Simulation summary

orthorhombic titanium tungsten oxide TiWO<sub>5</sub> [Pmn2<sub>1</sub>, orthorhombic], (100) facet, 5.7 Å slab by DFT (PBE) → VBM depth below vacuum 7.10 eV
HfZrS2Se2 [C2] by DFT (PBEsol) → electron effective mass m* 1.05 m_0
ordered GaTe<sub>0.25</sub>Se<sub>0.25</sub>S<sub>0.5</sub> [No. 156], neutral V<sub>S</sub> defect (site 1 of 2), cell size N<sub>atoms</sub> = 32 by DFT (LDA) → theoretical HOMO-LUMO gap 0.000 eV
hexagonal PbZnSSe [P6<sub>3</sub>mc, hexagonal], (10-10) facet, 3.4 Å slab by DFT (PBE) → VBM depth below vacuum 5.25 eV
monoclinic ordered In<sub>0.4</sub>Ga<sub>0.6</sub>P [Cm, monoclinic], (010) facet, 6.0 Å slab by DFT (PBE) → E<sub>surf</sub> 0.69 J/m^2
trigonal In<sub>2</sub>GaPAs<sub>2</sub> [P3m1, trigonal], (11-20) facet, 4.2 Å slab by DFT (LDA) → CBM depth below vacuum 3.78 eV
monoclinic niobium tantalum carbide Nb<sub>4</sub>Ta<sub>2</sub>C<sub>3</sub> [C2/m, monoclinic], (100) facet, 8.1 Å slab by AM05 → vacuum work function 3.11 eV
Fe2C [Pnnm] by DFT (PBE) → magnetization M 1.05 μ_B/atom; vs experimental value: Fe2C (ε): saturation moment per atom 1.15 μB
rhombohedral In<sub>2</sub>CTe [R3m, rhombohedral] by DFT (PBE) → length of lattice vector a 4.012 Å, c-axis lattice parameter 22.11 Å
hexagonal magnesium cadmium zinc telluride MgCdZnTe<sub>3</sub> [P6<sub>3</sub>mc, hexagonal], (10-10) facet, 11.6 Å slab by DFT (PBEsol) → VBM depth below vacuum 5.33 eV
o-hafnium dioxide [Pca2<sub>1</sub>, orthorhombic], (010) facet, 10.1 Å slab by rSCAN (remark: doubtful: it includes the strain energy of another functional's geometry) → E<sub>surf</sub> 2.11 J/m^2
C14 Laves phase NbFe2 [P63/mmc], (10-10) surface, 4.1 Å film by DFT (PBEsol) → average DOS within approximately ±0.2 eV of the Fermi level 1.457 states/eV per atom, spin polarization near the Fermi level -26.31 %, largest local magnetic moment (spin contribution) 2.235 μB
hexagonal tantalum vanadium nitride Ta<sub>2</sub>VN<sub>3</sub> [P-6, hexagonal] by rSCAN (remark: doubtful) → average DOS within approximately ±0.4 eV of the Fermi level 0.281 states/eV per atom
Y2ScGaN4 [R-3m] by MACE-MPA-0 (machine-learned potential) → single-crystal elastic constant C44 82.52 GPa, Poisson's ratio ν<sub>H</sub> in the Hill approximation 0.286
monoclinic lithium aluminum gallium oxide Li<sub>3</sub>AlGa<sub>2</sub>O<sub>6</sub> [C2/m, monoclinic] by DFT (PBE) → electron effective mass m* 0.44 m_0
hexagonal KCaCO<sub>3</sub>F [P-6m2, hexagonal], (11-20) facet, 7.7 Å slab by DFT (LDA) → CBM depth below vacuum 1.81 eV
orthorhombic lithium silver chloride LiAgCl<sub>2</sub> [Pmn2<sub>1</sub>, orthorhombic], neutral H<sub>i</sub>, biaxial ε<sub>∥</sub> = +0.5% on (001), 32 atoms/cell by optB88-vdW → total spin magnetic moment of the cell 1 μB, largest local magnetic moment (spin contribution) 0.188 μB
trigonal Cd<sub>6</sub>S<sub>3</sub>TeSe<sub>2</sub> [P31m, trigonal], (10-10) facet, 6.5 Å slab by DFT (PBE) → mean nearest-neighbor separation 2.553 Å, slab thickness between the outermost nuclei 4.774 Å, minimum interatomic distance 2.471 Å
orthorhombic titanium niobium silicide TiNbSi<sub>4</sub> [F222, orthorhombic], neutral V<sub>Ti</sub>, 36-atom supercell, referenced to the pure elements by DFT (PBE) → defect formation energy 3.86 eV
rhombohedral ordered GaP<sub>0.2</sub>As<sub>0.8</sub> [R3m, rhombohedral] by DFT (PBE) (remark: without LO-TO splitting) → ω<sub>max</sub>(Γ) 345 1/cm
trigonal indium scandium aluminum nitride In<sub>4</sub>ScAlN<sub>6</sub> [P3m1, trigonal] by DFT (r2SCAN) → formation enthalpy -0.58 eV atom⁻¹
tetragonal ordered Mg<sub>0.2</sub>Cd<sub>0.8</sub>Se [I-4m2, tetragonal] by DFT (PBEsol) → single-crystal elastic constant C13 45.50 GPa, single-crystal elastic constant C33 61.45 GPa, single-crystal elastic constant C44 22.23 GPa
triclinic Cd<sub>8</sub>Zn<sub>3</sub>HgS<sub>2</sub>Se<sub>10</sub> [P1, triclinic], As<sub>Se</sub> (site 4 of 10), 1 out of 10 by RPBE (remark: doubtful) → total spin magnetic moment of the cell 0.264 μB, largest local magnetic moment (spin contribution) 0.107 μB
orthorhombic P (phosphorus) [Cmce, orthorhombic], S<sub>P</sub>, 1 out of 24 by PBE+D3(BJ) → length of lattice vector a 3.297 Å, cell length b 10.30 Å, c-axis lattice parameter 4.146 Å, average nearest-neighbor distance at the 3-coordinate dopant site 2.347 Å, ΔV/V (per-atom volumes) -0.435 %
monoclinic lanthanum aluminum tantalum oxide LaAlTa<sub>2</sub>O<sub>8</sub> [C2, monoclinic], neutral V<sub>O</sub> (site 2 of 4), 36-atom supercell by DFT (PBE) → theoretical largest energy gap near the Fermi level 2.472 eV, theoretical HOMO-LUMO gap 1.065 eV
tetragonal FeS (ferrous sulfide) [P4/nmm, tetragonal], Sb<sub>S</sub>, doped with 25% antimony by rev-vdW-DF2 → length of lattice vector a 3.580 Å, c-axis lattice parameter 5.489 Å, average nearest-neighbor distance at the 4-coordinate dopant site 2.524 Å, ΔV/V (per-atom volumes) 10.94 %
monoclinic magnesium antimonide MgSb<sub>2</sub> [P2<sub>1</sub>/m, monoclinic], (010) facet, 8.1 Å slab by DFT (PBEsol) → CBM depth below vacuum 4.28 eV
monoclinic BaSbCl [Cc, monoclinic], (010) facet, 5.3 Å slab by hybrid DFT (HSE06) (remark: doubtful: the cells may differ in a second way, such as a distortion that only some of them made, so their differences needn't come from the stated change) → theoretical bandgap 0.53 eV
orthorhombic ordered Sc<sub>0.5</sub>In<sub>0.5</sub>N [Pmmn, orthorhombic] by PET-MAD-S 1.6 (machine-learned potential) → volume per atom 11.9 Å3/atom
Zr4CN3 [C2/m], (010) surface, 4.8 Å film by MACE-MPA-0 (machine-learned potential) → E<sub>surf</sub> 2.50 J/m^2
trigonal Al<sub>3</sub>P<sub>2</sub>As [P3m1, trigonal], (11-20) facet, 9.9 Å slab by hybrid DFT (HSE06) → theoretical minimum direct energy gap 1.761 eV
rhombohedral TaNbCN [R3m, rhombohedral] by DFT (LDA) → length of lattice vector a 3.111 Å, c-axis lattice parameter 15.29 Å